Calculated properties

single W impurity atom in fluorosilicate glass (FSG) (SiOF) with 7% F, cell average, taking the minimum-energy configuration from each cell by DD-PBE0 on r²SCAN geometries (remark: not checked against measurements; the glass is a bond-switching model) -> triple donor level (+3/+2) above Ev 3.00 eV, double donor level (+2/+1) above Ev 5.52 eV, donor level (+1/0) above Ev 6.33 eV
diamond cubic Si (space group Fd-3m), substitutional sulfur, neutral defects at 1e20 cm⁻³ by r²SCAN + T-matrix and Boltzmann transport (remark: this method missed its lab check; rough, as its electronic state depends on the k-points; sensitive to a small gap between the defect's levels) -> κ_lat at room temperature with the defects modeled as pure mass disorder 163 W/mK, lattice thermal conductivity κL at room temperature including only the force-constant perturbation of the defect 59.0 W/mK
amorphous In-Ga-Zn oxide (In:Ga:Zn = 5:1:6), In atom (bonded to 6 O; 3.85 Å from the defect) at interstitial H (charge -1; as H on metal; nearest metals Zn at 1.6 Å, Zn at 1.9 Å, In at 2.0 Å, Zn at 2.2 Å and In at 3.4 Å) by LAK on r²SCAN geometries (remark: such values missed their lab check, which had only other elements; a learned potential made the glass; usually not the lowest form at this charge) -> ¹¹⁵In quadrupolar coupling constant C_Q 154 MHz
bare, unpassivated (110) NiAl, Cl atom (bonded to W) of intact adsorbed WOCl4, θ = 1.08 nm⁻² by PBEsol ΔSCF on r²SCAN+rVV10 geometries (remark: not checked against measurements; partly dissociated, with a bond stretched by over 18%; a charge-transfer final state, so the main line may lie higher) -> Cl 2p3/2 binding energy shift relative to Cl bonded to W in gas-phase WOCl4 (work function of the adsorbate-free surface added) -3.26 eV
bare Ti(0001), ordered monolayer of the phosphonic acid C10H6F17O3P (R-PO(OH)2 → RPO3H* + ½ H2, R = 1H,1H,2H,2H-perfluorodecyl), 2.69 molecules per nm², 1 per cell by optB88-vdW on rev-vdW-DF2 geometries (remark: not checked against measurements; r2SCAN+rVV10's magnetism here may be an artefact; a packing that reacted further is lower, so the layer may not last; without spin, though the layer may be magnetic) -> energy change per molecule on reaction of the gas with the uncoated surface (negative if energy is released) -5.34 eV
reactant complex of the gas-phase abstraction Co(acac)2 + O → Co(CH3C(O)CHC(CH2)O)(acac) + OH, sextet; acac: acetylacetonate by PBE0-D3(BJ)//ωB97X-D3(BJ) (remark: not checked against measurements) -> enthalpy relative to the separated reactants at 298 K -109.0 kJ mol⁻¹
amorphous phase of InGaZnO4, reaction In-O + H2 → In-H + H-O of one molecule with one In-O bond, at one typical 2.26 Å bond of the attacked InO6 unit, leaving-group O attached to 2 Zn and 2 In, its other bonds at 90°, 99° and 132° to this one by r²SCAN on r²SCAN+rVV10 geometries (remark: barely checked against measurements; a learned potential made the glass; probably about 0.2 eV too low, to judge by coupled cluster on molecules; the search is unsure in glasses with a metal; reducing the cations instead may be far more favourable) -> transition state energy ETS (referenced to the free gas and pristine glass) 1.72 eV, activation energy relative to the molecule's lowest-energy state next to the bond 0.73 eV
reaction Si3H8* → SiH3SiH2* + SiH3* on Si-terminated C54-TiSi2(111) precovered with 3.9 (Cp) per nm², periodic surface cell of 1.82 square nanometres by harmonic transition-state theory on RPBE//rev-vdW-DF2 (remark: the layer has a lower arrangement that the search missed; the saddle has no imaginary mode on a rigid slab; the layer rearranges into a higher form than its reference, and a lower one may exist; DFT didn't follow the whole path) -> log₁₀ of the reaction probability per gas-surface collision at 300 °C, without blocking by the layer -41.3